crystal & space group & case & theory & remark & work function [eV] & measured \\
\hline
GeSe2 & No. 164 & nanosheet, 2-layer slab & RPBE+SOC & - & 5.4 & - \\
Ti2PdZn(110) surface & No. 99 & film 4.5 angstroms in thickness & DFT (PBE) & - & 4.2 & - \\
TiTaRu2(110) surface & No. 225 & film 4.4 angstroms in thickness & DFT (PBE) & - & 4.3 & - \\
GeBiSbTe4 & - & Sn substitutional on Sb (Sn_{Sb}) in a sheet, substitution level 1/4 & DFT (PBE) & doubtful & 5.0 & - \\
C54 TiSi2 & Fddd & (110) surface, 8.2 Å film & DFT (PBE) & - & 4.0 & TiSi2 (Fddd): work function 4 eV \\
Sc2BC2 & - & (110) film, about 9 Å thick, with Li for the outermost Sc & vdW-DF-C09 & - & 4.8 & - \\
Ag3Sn & - & (100) thin film, t ≈ 7 Å, outermost Ag atoms replaced with Au & DFT (PBEsol) & - & 4.7 & - \\
NiCu4(100) surface & No. 12 & film 10.7 angstroms in thickness & DFT-LDA & - & 5.0 & - \\
TaAsBr & No. 160 & nanosheet, 3-layer slab & PBE+D3(BJ) & doubtful & 3.9 & - \\
epsilon-TiO(10-10) surface & - & film 15.6 angstroms in thickness & DFT (PBE) & - & 3.7 & TiO (phase not stated): work function 4.7 eV (photoemission spectroscopy) \\
HfTe5 & No. 63 & nanosheet, 2-layer slab & RPBE & - & 4.2 & - \\
galena (PbS) & - & (110)-oriented surface, film 18.8 angstroms in thickness & DFT-LDA & - & 4.5 & PbS (Fm-3m): work function 4.8 eV \\
Ni2PdSb4(001) surface & No. 12 & film 5.3 angstroms in thickness & DFT (PBEsol) & - & 4.4 & - \\
TaNbN(100) surface & No. 129 & film 6.2 angstroms in thickness & DFT (PBEsol) & - & 3.7 & - \\
ThWB4(010) surface & No. 65 & film 4.8 angstroms in thickness & r2SCAN+SOC & - & 3.3 & - \\
NiB & - & (001) thin film, thickness ≈ 9 Å & DFT (PBE) & - & 5.2 & - \\
MgRh & - & (110) film, about 11 Å thick, with Ir for the outermost Rh & DFT (PBE) & - & 4.4 & - \\
L12 Fe3Pt & Pm-3m & (111) surface, 8.5 Å film & DFT (PBE) & - & 4.9 & - \\
SnPbGe2 & Pmn21 & (100) surface, 6.6 Å film & DFT (PBEsol) & - & 4.7 & - \\
ordered NiGe0.5Si0.5(110) surface & No. 25 & film 9.1 angstroms in thickness & r2SCAN meta-GGA & - & 4.7 & - \\
MnCoSi & Pnma & (100) surface, 5.6 Å film & DFT (PBEsol) & - & 4.1 & - \\
FeB(001) surface & No. 62 & film 5.9 angstroms in thickness & DFT (PBEsol) & - & 4.8 & FeB (Pnma): work function 3.6 eV \\
CoAuSb4(110) surface & No. 10 & film 9.5 angstroms in thickness & DFT (PBEsol) & - & 4.5 & - \\
PtNiSi2 & Pmc21 & (110) surface, 8.8 Å film & DFT-LDA & - & 5.0 & - \\
NbMoSe4 & Cm & sheet, 1 layer & PBE+D3(BJ) & - & 5.5 & - \\
CoNi2Si6(001) surface & No. 71 & film 11.3 angstroms in thickness & DFT (PBEsol) & - & 4.9 & - \\
L12-ordered Au3Cu(111) surface & - & film 9.2 angstroms in thickness & DFT (PBE) & doubtful: the k-mesh, or the interpolation on it, may be too coarse & 5.1 & - \\
MnNiTe2 & No. 160 & nanosheet, 2-layer slab & rev-vdW-DF2 & doubtful & 4.5 & - \\
ZrCl & No. 166 & nanosheet, 2-layer slab & PBE+D3(BJ) & - & 3.8 & - \\
delta′-LiAl3(111) surface & No. 221 & film 20.9 angstroms in thickness & PBE+D3 & - & 4.2 & - \\
Sr4As2O & I4/mmm & (100) surface, 12.0 Å film & DFT (PBE) & - & 2.7 & - \\
PdPtSn8 & C222 & (100) surface, 9.6 Å film & r2SCAN meta-GGA & - & 4.4 & - \\